reaction H2* + I* → HI* + H* on Al-terminated Al3Ta(110) precovered with 6.5 I per nm², A = 1.4 nm²
functional: RPBE//rev-vdW-DF2
remark: the layer rearranges into a higher form than its reference, and a lower one may exist; an adsorbed state may be short-lived; the layer has a lower arrangement that the search missed; only an estimate, as no saddle converged
activation barrier with respect to the separately adsorbed reactants: 1.12 eV

surface reaction CCCH₂O(ads) + O(ads) → CCCHO(ads) + OH(ads) on Ir(100)
functional: rev-vdW-DF2
remark: this method missed its lab check
activation barrier with respect to the separately adsorbed reactants: 1.21 eV